SevenNet-l3i5 (machine-learned potential) run on scandium sesquiselenide (space group R-3) finished: formation energy = -1.70 eV/atom
GGA-PBEsol run on zinc tin trioxide (space group R-3c) finished: calculated band gap = 1.24 eV [expt.: ZnSnO3 (phase not stated): band gap = 3.5 eV (1e+20 carriers per cm³)]
SevenNet-l3i5 (machine-learned potential) run on Mg4Ge3Se5Te2 (space group R3m) (remark: without LO-TO splitting) finished: highest zone-center phonon = 251 cm-1
vdW-DF-C09 run on Ca-Mg-Au compound CaMg2Au2 (space group I4/mmm) finished: lowest optical phonon at the zone centre (negative if imaginary) = 71.66 cm⁻¹
GGA-PBEsol run on CdAlNO (space group Pmc21) finished: formation energy = -1.35 eV/atom
MACE-MPA-0 (machine-learned potential) run on Ir-Zn-Al compound Ir2ZnAl (space group Fm-3m) finished: volume = 13.7 Å³/atom
HSE06 hybrid DFT run on SbAs3Te6 (space group P21/m) finished: shortest distance from Te to its first shell of neighbours = 2.598 Å, longest distance from Te to its first shell of neighbours = 3.423 Å
vdW-DF run on ZrTeSe (space group P-3m1) (remark: doubtful: it includes the strain energy of another functional's geometry) finished: formation energy = -1.15 eV/atom
DFT-LDA run on alpha-elemental boron, -0.8% uniaxial strain along [11-20] finished: calculated smallest direct gap = 1.722 eV [expt.: B (amorphous): smallest direct gap = 2.08 eV (298 K, onset of direct absorption, tentative assignment, 0.37 um film, optical absorption)]
r2SCAN meta-GGA run on Y3PdAg2 (space group P4/mmm) finished: density of states within about 0.2 eV of the Fermi level = 0.672 states/eV per atom
r2SCAN meta-GGA run on CdZnSSe (space group Pmm2) (remark: doubtful: it includes the strain energy of another functional's geometry) finished: formation energy = -0.84 eV/atom
HISS run on Fe3B (space group I-42m), -3.6% biaxial strain in the (100) plane finished: density of states within about 0.4 eV of the Fermi level = 0.254 states/eV per atom, spin polarisation near the Fermi level = -24.78 %, largest spin moment on one atom = 2.933 μB
r2SCAN+D3(BJ) run on GePBr (space group P63mc), at 2 GPa finished: change in volume = -5.557 %
DFT-LDA run on V-Fe-Co-Ag compound VFeCoAg (space group Pmmm) (remark: doubtful: it includes the strain energy of another functional's geometry) finished: formation energy = 0.21 eV/atom
PBEsol+SOC run on lanthanum indium gallium nitride La4InGaN2 (space group P-6m2), on the lattice of Sc4InGaN2 finished: density of states within about 0.2 eV of the Fermi level = 0.731 states/eV per atom
GGA-PBEsol run on barium cerium cobalt oxide BaCeCo2O6 (space group P4/mmm), at 2 GPa (remark: doubtful) finished: largest spin moment on one atom = 0.967 μB
r2SCAN meta-GGA run on In-Cd compound In4Cd3 (space group R-3m) finished: volume = 25.5 Å³/atom
DFT-LDA run on gamma-molybdenum monocarbide (space group P-6m2), +2% uniaxial strain along [1-100] finished: density of states within about 0.2 eV of the Fermi level = 0.213 states/eV per atom, mean Fermi velocity = 5.735 10⁵ m/s, energy relative to the unstrained cell = 7.454 meV/atom, uniaxial stress, positive in tension = 11.77 GPa
r2SCAN+rVV10 run on Pb6CdSe7 (space group I4/mmm) (remark: doubtful: it includes the strain energy of another functional's geometry) finished: formation energy = -0.66 eV/atom
HSE12 run on lanthanum pyrosilicate (space group C2/m) finished: calculated smallest direct gap = 6.828 eV
HISS run on C4H6N2S2Sn (space group Pmmn) finished: calculated band gap = 5.54 eV
r2SCAN meta-GGA run on strontium vanadium aluminum sulfide SrVAlS4 (space group P4/nbm) finished: volume = 24.1 Å³/atom
r2SCAN meta-GGA run on Ta-W-Mo compound TaW5Mo (space group Fmm2) finished: formation energy = -0.03 eV/atom
PET-OMat-S (machine-learned potential) run on ytterbium manganese germanide YbMn2Ge2 (space group I4/mmm), -1.6% biaxial strain in the (001) plane (remark: not the ground state) finished: energy relative to the unstrained cell = 5.566 meV/atom, mean in-plane stress, positive in tension = -3.485 GPa